Q: What does PBEsol give for Ag2CO3 (P2_1/m, no. 11) ([001] axis strained uniaxially by -1%) (remark: doubtful: it relaxed to a cell whose proportions differ from the given one's by over 8%)?
A: The mean electron mass is 0.77 electron masses.

Q: What does optB86b-vdW give for Rb2LaBiS4 (P2/m, no. 10) (remark: doubtful)?
A: The mean electron mass is 0.42 electron masses.

Task: estimate the OFR2 result for MgGeO3 (P21/m) (at 4 GPa).
Answer: mean electron mass 0.37 electron masses

Q: What does r2SCAN give for CsRbSn2O3 (R-3m, no. 166)?
A: The mean electron mass is 0.32 electron masses.

Q: What does TASK give for C2H8N4O3 (P2_1/c, no. 14) (remark: doubtful)?
A: The mean electron mass is 3.99 electron masses.

Task: estimate the PBEsol result for Sc2GeO5 (C2/c, no. 15) ([010] axis strained uniaxially by +2%).
Answer: mean electron mass 0.76 electron masses

Task: estimate the HSE06 result for CaY2ZrO6 (R3, no. 146) (shear strain of +2.25% between the [0001] and [11-20] directions).
Answer: mean electron mass 0.62 electron masses

Q: What does r2SCAN give for C9H9ClO3 (P2_1, no. 4) (remark: doubtful)?
A: The mean electron mass is 6.33 electron masses.

Q: What does PBEsol give for Cu2HgZrS2Te2 (C2) (-2.25% uniaxial strain along [001])?
A: The mean electron mass is 0.34 electron masses.

Task: estimate the LDA result for cubic CaF2 ((110) in-plane biaxial strain of -1.5%).
Answer: mean electron mass 0.55 electron masses

Task: estimate the WC result for RbPbRhF6 (F-43m, no. 216).
Answer: mean electron mass 0.78 electron masses

Q: What does r²SCAN+D3(BJ) give for HfNAt (Pmmn)?
A: The mean electron mass is 0.40 electron masses.

Task: estimate the LDA result for CTe14 (R-3m, no. 166).
Answer: mean electron mass 0.17 electron masses

Q: What does LDA give for Sn4TiS4Se6 (P3m1, no. 156) (remark: doubtful: the gap is so narrow that the bands may be inverted)?
A: The mean electron mass is 0.73 electron masses.

Q: What does r²SCAN+D3(BJ) give for Al6GaP4As3 (R3m, no. 160)?
A: The mean electron mass is 0.34 electron masses.

Q: What does LDA give for CsAlAsH (P3m1, no. 156) (remark: doubtful)?
A: The mean electron mass is 0.19 electron masses.